DFT (PBEsol) run on Al4PAs2Sb in P-4m2 (remark: doubtful) finished: reciprocal of the direction-averaged inverse hole effective mass = 0.250 m₀
DFT (r2SCAN) run on Ag₃SbS₂Te₂ in No. 5 (remark: doubtful: the gap is so narrow that the bands may be inverted) finished: reciprocal of the direction-averaged inverse hole effective mass = 0.610 m₀
DFT (PBEsol) run on TiLa₂SrO₆ in No. 12 finished: reciprocal of the direction-averaged inverse hole effective mass = 1.661 m₀
DFT (r2SCAN) run on RbCsSb₂STe₃ in No. 1 finished: reciprocal of the direction-averaged inverse hole effective mass = 1.867 m₀, highest Γ-point phonon frequency of the simulation cell = 343.7 cm⁻¹, E_mix (ref. Rb₂Sb₂STe₃ and Cs₂Sb₂STe₃, both P1) = -1.303 meV atom⁻¹
DFT (r2SCAN) run on Zn₂BeMgSe₄ in No. 156 finished: reciprocal of the direction-averaged inverse hole effective mass = 0.450 m₀
BEEF-vdW run on RbCsSbF₅ in No. 38 (remark: doubtful) finished: reciprocal of the direction-averaged inverse hole effective mass = 8.995 m₀
rVV10 run on InScN₂ in No. 12 (remark: doubtful) finished: reciprocal of the direction-averaged inverse hole effective mass = 0.621 m₀
DFT (r2SCAN) run on Zn₂GeSiSb₄ in No. 82 finished: reciprocal of the direction-averaged inverse hole effective mass = 0.083 m₀, highest Γ-point phonon frequency of the simulation cell = 332.2 cm⁻¹
AK13 run on Ba2Ag2O3 in C2/m (remark: doubtful) finished: reciprocal of the direction-averaged inverse hole effective mass = 2.131 m₀
DFT (r2SCAN) run on PbSi₄C₅ in No. 82 finished: reciprocal of the direction-averaged inverse hole effective mass = 1.027 m₀, Voigt–Reuss–Hill shear modulus = 164.6 GPa, E_VRH = 386.6 GPa, elastic stiffness constant C11 = 384.9 GPa, elastic stiffness constant C12 = 87.04 GPa
DFT (PBEsol) run on Zn₃Se₂Te in No. 156 finished: reciprocal of the direction-averaged inverse hole effective mass = 0.233 m₀, Voigt–Reuss–Hill shear modulus = 26.14 GPa, E_VRH = 68.26 GPa, elastic stiffness constant C11 = 95.23 GPa, elastic stiffness constant C12 = 43.52 GPa
DFT (r2SCAN) run on ZrSn₃Se₈ in No. 164 finished: reciprocal of the direction-averaged inverse hole effective mass = 0.319 m₀
DFT (PBEsol) run on ZnCa₂Te₂S in No. 71 finished: reciprocal of the direction-averaged inverse hole effective mass = 0.453 m₀, Voigt–Reuss–Hill shear modulus = 20.22 GPa, E_VRH = 53.10 GPa, ν_VRH = 0.313, polycrystalline P-wave velocity = 4.033 km/s
optB88-vdW run on ZrHf₃Cl₈ in No. 160 finished: reciprocal of the direction-averaged inverse hole effective mass = 0.602 m₀, E_mix (ref. ZrCl₂ and HfCl₂, both R3m) = -0.082 meV atom⁻¹
MGGAC run on Ga4P2AsSb in P-4m2 finished: reciprocal of the direction-averaged inverse hole effective mass = 0.231 m₀
DFT (PBEsol) run on CdHgZn2Te4 in Amm2 finished: reciprocal of the direction-averaged inverse hole effective mass = 0.082 m₀, Voigt–Reuss–Hill shear modulus = 18.15 GPa, E_VRH = 48.09 GPa, ν_VRH = 0.325, polycrystalline P-wave velocity = 3.306 km/s
TASK run on Zr2TiS2Se4 in P3m1 finished: reciprocal of the direction-averaged inverse hole effective mass = 0.308 m₀
DFT (r2SCAN) run on RbAuH2 in R-3m finished: reciprocal of the direction-averaged inverse hole effective mass = 0.974 m₀
rVV10 run on InSbSe3 in Cmc21 (remark: doubtful: the gap is so narrow that the bands may be inverted) finished: reciprocal of the direction-averaged inverse hole effective mass = 0.490 m₀
r2SCAN+D3(BJ)-ATM run on K₂Rb₂SeS in No. 31 finished: reciprocal of the direction-averaged inverse hole effective mass = 1.718 m₀, E_mix (ref. RbKS and RbKSe, both Pnma) = 3.072 meV atom⁻¹
r2SCAN+D3(BJ) run on AlScF₆ in No. 225 (remark: doubtful) finished: reciprocal of the direction-averaged inverse hole effective mass = 2.986 m₀
r2SCAN-L run on HfSc₂MgO₆ in No. 148 finished: reciprocal of the direction-averaged inverse hole effective mass = 2.987 m₀
DFT (LDA) run on BaSiSe₃ in No. 12 (remark: doubtful) finished: reciprocal of the direction-averaged inverse hole effective mass = 0.668 m₀
DFT (r2SCAN) run on Al4P2AsSb in P-42m finished: reciprocal of the direction-averaged inverse hole effective mass = 0.282 m₀, Voigt–Reuss–Hill shear modulus = 44.19 GPa, E_VRH = 111.1 GPa, elastic stiffness constant C11 = 117.1 GPa, elastic stiffness constant C12 = 56.09 GPa